r²SCAN predicts that Sc$_5$TeSe$_5$ (No. 12) has a λ$_{dip}$ (reflectance) of 650 nm and a minimum reflectance of the dip of 11 %.

r2SCAN+U gives FeBPO$_6$H$_2$ (No. 154) a formation energy of -2.0 eV atom⁻¹.

r²SCAN gives Ga$_4$Pb$_4$GeS$_{12}$ (No. 114) a calculated minimum direct band gap of 2.80 eV and a calculated E$_g$^SOC of 2.40 eV. When it is measured, the band gap is 2.35 eV (tetragonal, approximate).

r²SCAN predicts that MgNiAl4 (Pmma) (remark: metallic, and in good metals electrons carry most of the heat) has a bulk-to-shear modulus ratio of 1.57, a compressional wave velocity of 7.24 km s⁻¹, a sound velocity v$_T$ (shear mode) of 4.25 km s⁻¹, an average acoustic velocity of 4.71 km s⁻¹, a Debye temperature (Θ$_D$) of 555 K and a minimal lattice thermal conductivity (k$_{min}$) of 1.4 W/mK.

r²SCAN gives YNb6Sn6 (P6/mmm) an absorptive part of the interband relative permittivity at 3 eV of 15 and an absorptive part of the interband relative permittivity at 5 eV of 14.

r2SCAN+U gives MnZn$_2$MgO$_4$ (No. 121) a G-modulus of 38.4 GPa, a Young's modulus E of 105 GPa, a Poisson's ratio (μ) of 0.37, a mass per unit volume of 4.67 g/cm^3, an incompressibility K of 135 GPa and an A$_U$ of 1.9.

r²SCAN predicts that Au2CuGe (P4/mmm) has a G-modulus of 22.2 GPa, a Young's modulus E of 62.9 GPa, a Poisson's ratio (μ) of 0.42, a mass per unit volume of 13.6 g/cm^3, an incompressibility K of 124 GPa and an A$_U$ of 2.2.

HSE predicts that C$_{12}$H$_{10}$CrO$_6$ (No. 4) has a calculated minimum direct band gap of 3.25 eV and a calculated E$_g$^SOC of 3.22 eV.

r2SCAN+rVV10 predicts that C5H6N6 (P2/c) has an electron m* (∥ b) of 4.1 mₑ, an electron effective mass m$_e$* at 15° from a of 7.2 mₑ and an electron effective mass m$_e$* at 15° from the (001) normal of 22 mₑ.

HSE gives Tl$_6$SI$_4$ (No. 128) a calculated minimum direct band gap of 2.01 eV, a calculated E$_g$^SOC of 1.78 eV and a calculated E$_g$^dir (with SOC) of 1.78 eV. In experiments on it, the band gap is 2.04 eV (direct) and the band gap is 2.04 eV.

r²SCAN gives ZnRuFeV (No. 216) a volume-normalised absorption cross-section of a small spherical particle in water over 400–700 nm of 9.3 μm²/μm³ and a volume-normalised absorption cross-section of a small spherical particle in water over 700–1350 nm of 3.0 μm²/μm³.

HSE gives TiFe$_2$Ge (No. 123) a calculated energy gap of 0.0 eV.

r2SCAN+rVV10 gives Sr5In2Bi6 (Pbam) an In 5s electron count per atom (filled states) of 1.2, a centroid of the occupied In 5s PDOS (E$_F$ = 0) of -5.86 eV, an In 5p electron count per atom (filled states) of 2.0, a Bi 6s electron count per atom (filled states) of 1.8, a centroid of the occupied Bi 6s PDOS (E$_F$ = 0) of -10.69 eV and a Bi 6p electron count per atom (filled states) of 4.2.

r²SCAN gives In$_2$Rh$_4$La$_3$ (No. 12) a La 5d electron count per atom (filled states) of 2.0, a centroid of the occupied La 5d PDOS (E$_F$ = 0) of -2.25 eV, a La 4f electron count per atom (filled states) of 0.2, a centroid of the occupied La 4f PDOS (E$_F$ = 0) of -1.72 eV, a Rh 4d electron count per atom (filled states) of 8.4 and a centroid of the occupied Rh 4d PDOS (E$_F$ = 0) of -2.15 eV.

r2SCAN+rVV10 gives VOCl$_3$ (No. 62) an elastic modulus c$_{11}$ of 11.7 GPa, an elastic modulus c$_{12}$ of 7.7 GPa, an elastic modulus c$_{13}$ of 8.7 GPa, an elastic modulus c$_{22}$ of 16.5 GPa, an elastic modulus c$_{23}$ of 2.5 GPa and an elastic modulus c$_{33}$ of 16.9 GPa.

r²SCAN predicts that Fe$_2$BaSi$_2$ (No. 139) has a Drude plasma frequency of 1.52 eV, an rms band velocity at the Fermi level of 2.24 ×10⁵ m/s, a ρ$_0$ × λ of 50.2 ×10⁻¹⁶ Ω m², an ω$_p$,min of 0.83 eV, a maximum plasma energy ħω_p of 1.76 eV and a ρλ along the most favorable axis of 36.5 ×10⁻¹⁶ Ω m².

r²SCAN gives GaTiMg$_2$ (No. 123) an absorptive part of the interband relative permittivity at 0.5 eV of 18, an absorptive part of the interband relative permittivity at 0.75 eV of 23, an absorptive part of the interband relative permittivity at 1 eV of 25, an absorptive part of the interband relative permittivity at 1.25 eV of 32, an absorptive part of the interband relative permittivity at 1.5 eV of 30 and an absorptive part of the interband relative permittivity at 2 eV of 26.

r2SCAN+rVV10 gives PaNd$_2$K$_2$Se$_6$ (No. 12) an electron band mass of 1.40 mₑ.

r²SCAN predicts that Ba2Al3O6F (P-1) has a bulk-to-shear modulus ratio of 1.86, a compressional wave velocity of 5.75 km s⁻¹, a sound velocity v$_T$ (shear mode) of 3.22 km s⁻¹, an average acoustic velocity of 3.59 km s⁻¹, a Debye temperature (Θ$_D$) of 430 K and a minimal lattice thermal conductivity (k$_{min}$) of 1.1 W/mK.

r2SCAN+rVV10 gives PuI$_3$Br (No. 74) an average Bader volume of Pu of 20.8 Å^3, an average Bader volume of I of 49.6 Å^3 and an average Bader volume of Br of 39.3 Å^3.

r²SCAN gives AlRuY$_4$ (No. 15) a magnitude of e²qQ/h at the Al site of 8.27 MHz and a highest zero-field quadrupole resonance frequency of the Al nuclei of 2.43 MHz.

r²SCAN gives YOs3O9 (P21/m) a volume per atom of 12 Å3/atom.

r2SCAN+rVV10 gives BaCa2MgSe4 (Cmcm) a formation energy of -2.1 eV atom⁻¹.

r2SCAN shifted to the HSE06 gap predicts that AgGdP$_4$O$_{12}$ (No. 14) has a n$_b$(589 nm) of 1.64, a RI at 589 nm (along a) of 1.65 and a RI (λ = 589 nm, ⊥ ab plane) of 1.67.

r²SCAN predicts that Nb$_2$Zr$_4$C$_3$S$_3$ (No. 15) has a volume per atom of 15 Å3/atom.

r2SCAN+rVV10 gives Ba$_5$Sb$_2$OSe (No. 123) a bulk-to-shear modulus ratio of 1.71, a compressional wave velocity of 3.63 km s⁻¹, a sound velocity v$_T$ (shear mode) of 2.08 km s⁻¹, an average acoustic velocity of 2.31 km s⁻¹, a Debye temperature (Θ$_D$) of 207 K and a minimal lattice thermal conductivity (k$_{min}$) of 0.39 W/mK.

r²SCAN predicts that Ga$_{16}$Ni$_3$Y$_4$ (No. 123) has a DOS(E$_F$) of 0.30 per eV per atom.

r2SCAN+rVV10 gives C$_{11}$H$_{11}$F$_3$N$_2$O$_3$S (No. 2) a main component V$_{zz}$ of the EFG tensor at S of 6.14 ×10²¹ V/m², an electric field gradient asymmetry η at the sulfur nucleus of 0.63, a magnitude of e²qQ/h at the S site of 10.3 MHz and a highest zero-field quadrupole resonance frequency of the S nuclei of 5.48 MHz.

r²SCAN predicts that AlZnTi$_2$ (No. 123) has a G-modulus of 73.6 GPa, a Young's modulus E of 182 GPa, a Poisson's ratio (μ) of 0.24, a mass per unit volume of 4.94 g/cm^3, an incompressibility K of 116 GPa and an A$_U$ of 0.97.

r²SCAN predicts that Pt$_5$RhZr$_2$ (No. 55) has a calculated E$_g$^SOC of 0.00 eV.

r²SCAN predicts that V5FeRu6 (Cmmm) has a magnetisation μ$_{0M}$ of 0.10 T and a spin polarisation at the Fermi level of -70 %.

r²SCAN predicts that YTiB4 (P6/mmm) has a mean atoms-in-molecules (AIM) charge on Y of 1.45 e, a mean atoms-in-molecules (AIM) charge on Ti of 1.61 e and a mean atoms-in-molecules (AIM) charge on B of -0.77 e.